[r2SCAN meta-GGA] Ti6Sn5 (P6_3/mmc, no. 194): net magnetic moment μ = 0.00 μ_B/atom
[r2SCAN meta-GGA] NbNi2Pt2 (C2/c, no. 15): average Bader volume per Nb atom = 11.9 Å3, average Bader volume per Ni atom = 11.1 Å3, average Bader volume per Pt atom = 17.4 Å3
[r2SCAN+rVV10 shifted to the HSE06 gap] Er6CoBr10 (P-1): refractive index at 589 nm in a direction 38° from the a axis = 2.27, n(589 nm) at 32° from c = 2.44, principal refractive index at 589 nm approximately along b* = 2.62
[r2SCAN meta-GGA] CaNi2P2 (I4/mmm, no. 139): reflectivity (450 nm) = 42 %, reflectivity (550 nm) = 38 %, reflectivity (633 nm) = 43 %, reflectivity (650 nm) = 42 %
[r2SCAN meta-GGA] Mn2PtGa (P4/mmm): size of the Ga NMR quadrupolar coupling CQ = 12.2 MHz, highest nuclear quadrupole resonance frequency of gallium = 6.10 MHz
[r2SCAN meta-GGA] Sc3Ru4In (R-3m, no. 166): shear modulus G = 69.4 GPa, E = 182 GPa, Poisson's ratio ν = 0.31, ρ = 8.32 g cm⁻³, inverse volume compressibility = 160 GPa, universal anisotropy factor AU = 0.01
[r2SCAN meta-GGA] FrCuF3 (P4/mbm, no. 127): unsigned on-site spin magnetic moment (Cu, w/ SOC) = 0.70 μ_B
[r2SCAN meta-GGA] TiMnGe (P-62m, no. 189): ΔEf = -0.58 eV atom⁻¹
[r2SCAN+U] CaNiSc4O8 (R3m): CBM effective mass = 1.70 m_0
[r2SCAN meta-GGA] TiRhPd (P6_3/mmc, no. 194): unscreened Drude plasma energy = 3.98 eV, lowest bare plasma energy over all polarisations = 3.93 eV, lowest plasmon energy = 9.83 eV, solar absorptance at zero transmittance = 41 %, T_vis of a 10 nm film = 10 %, energy width ΔE of the hyperbolic window = 0.00 eV
[r2SCAN+rVV10] Na4LiBi5 (P4/mmm): reflectivity (450 nm) = 73 %, reflectivity (550 nm) = 72 %, reflectivity (633 nm) = 70 %, reflectivity (650 nm) = 69 %
[r2SCAN meta-GGA] LaMgCu2Si2 (P-3m1, no. 164): shear modulus G = 62.9 GPa, E = 154 GPa, Poisson's ratio ν = 0.23, ρ = 5.40 g cm⁻³, inverse volume compressibility = 93.3 GPa, universal anisotropy factor AU = 0.43